Computed values

Na$_{3}$Cd$_{2}$SbO$_{6}$ in C2/m, #12 / r²SCAN / electron DOS effective mass 0.32 m_0 / N$_{C}$ (300 K) 4.5e+18 cm⁻³ / CB1–CB2 separation 3.89 eV / m$_{h}$* 4.7 m_0 / density-of-states mass m$_{d}$* for holes 9.4 m_0 / N$_{v}$ at room temperature 7.3e+20 cm⁻³
Fr$_{3}$Hg$_{2}$F$_{9}$ in P$\bar{3}$m1, #164 / r²SCAN / effective mass of holes in the a–b plane 2.3 m_0 / effective hole mass along the crystallographic c axis 23 m_0
Co$_{2}$FeSe$_{4}$ in Cm, #8 / HSE / calculated band gap 0.00 eV
Lu$_{2}$FeS$_{4}$ in Fd$\bar{3}$m, #227 / HSE / calculated E$_{g}$^dir 2.49 eV
HfFeIrSn in F$\bar{4}$3m, #216 / r²SCAN / Fe-site μ$_{spin}$ magnitude (incl. SOC) 2.18 μB
C$_{6}$H$_{14}$Cl$_{2}$MnN$_{2}$O$_{4}$ in P2$_{1}$, #4 / r2SCAN+rVV10 / highest spin moment in any atom-centred sphere 4.21 μB / average spin splitting in the highest 1 eV of occupied states 0.000 eV / avg. spin splitting (CBM to CBM + 1 eV) 0.003 eV / E(best non-AM order) − E(best AM order) -0.1 meV per magnetic atom
Cu3Zn2Al8 in Cmmm / r²SCAN / principal EFG component V$_{zz}$ at the Zn site 1.45 ×10²¹ V/m² / asymmetry parameter η of the Zn EFG tensor 0.18 / magnitude of C$_{Q}$(Zn) 4.27 MHz / highest ν$_{NQR}$(Zn) 1.27 MHz
YMnO$_{4}$ in I4$_{1}$/amd, #141 / r2SCAN+U / Neel temperature 15 K / mean-field transition temperature T$_{MF}$ 23 K / Weiss constant θ -27 K / total magnon bandwidth W$_{mag}$ 6.6 meV / maximum magnon velocity 2.5 km/s / minimum spin-wave velocity 1.4 km/s